Calculated properties

With r²SCAN, we obtain for Mg₂HgTe₃ (space group P6₁, #169) a density of 5.09 g/cm³, an energy above competing phases of 13 meV/atom and a cohesive energy of 2.54 eV/atom.
Calculations on YRu3B2 (space group P6/mmm) with r²SCAN yield a bulk modulus of 236 GPa.
With r²SCAN, we obtain for Cu₃GaAl₂O₆ (space group P-3m1, #164) an electronic permittivity by r2SCAN of 5.32.
Calculations on LaCuSi₃ (space group I4mm, #107) with GGA-PBEsol yield a net magnetic moment of 0.0 μB/atom.